We ran ωB97X-D3(BJ) on the reactant complex of the gas-phase reaction HfCpCl3 + cyclo[NHSiH2NHSiH2] → Hf(cyclo[NSiH2NHSiH2])CpCl2 + HCl (singlet; second reactant: a molecular model of a silazane ring of two Si; surface modeled: silicon nitride) (remark: a structure keeps a stray imaginary mode) and found that its entropy at 298 K and 1 bar relative to the separated reactants is -199.8 J/(mol K).
We ran ωB97X-D3(BJ) on the reactant complex of the gas-phase oxidative addition Rh(C2H4)Cp + CH3OH → RhH(C2H4)(CH3O)Cp (multiplicity: singlet) and found that its entropy at 298 K and 1 bar relative to the separated reactants is -161.6 J/(mol K) and its total Hirshfeld charge on the first reactant's atoms is -0.16 e.